First-principles data

SrCa2Ga2 (No. 127) by DFT (r2SCAN) -> resistivity–mean free path product along the worst axis 40.9 ×10⁻¹⁶ Ω m²
Au3In2Si (No. 63) by DFT (r2SCAN) -> resistivity–mean free path product along the worst axis 17.7 ×10⁻¹⁶ Ω m²
Ir4InB4 (No. 86) by DFT (r2SCAN) -> resistivity–mean free path product along the worst axis 49.5 ×10⁻¹⁶ Ω m²
Sr2MgAg16 (R3m) by DFT (r2SCAN) -> resistivity–mean free path product along the worst axis 16.7 ×10⁻¹⁶ Ω m²
MnNi5 (No. 38) by DFT (r2SCAN) -> resistivity–mean free path product along the worst axis 11.9 ×10⁻¹⁶ Ω m², spin polarization of the current 60 %
MoCr5Si2 (No. 115) by DFT (r2SCAN) -> resistivity–mean free path product along the worst axis 11.3 ×10⁻¹⁶ Ω m²
Ca8Fe3N8 (No. 12) by DFT (r2SCAN) -> resistivity–mean free path product along the worst axis 268 ×10⁻¹⁶ Ω m², spin polarization of the current 100 %
TlPdTe (C2/m) by r²SCAN+rVV10 -> resistivity–mean free path product along the worst axis 81.5 ×10⁻¹⁶ Ω m²
Sc5PtCu2 (No. 140) by DFT (r2SCAN) -> resistivity–mean free path product along the worst axis 41.8 ×10⁻¹⁶ Ω m²
V4Mn2Fe3 (P-3m1) by DFT (r2SCAN) -> resistivity–mean free path product along the worst axis 21.7 ×10⁻¹⁶ Ω m², spin polarization of the current 30 %
Fe14ZnSi (No. 123) by DFT (r2SCAN) -> resistivity–mean free path product along the worst axis 13.1 ×10⁻¹⁶ Ω m², spin polarization of the current 70 %
Sc8GeAs3Se4 (No. 166) by DFT (r2SCAN) -> resistivity–mean free path product along the worst axis 19.7 ×10⁻¹⁶ Ω m²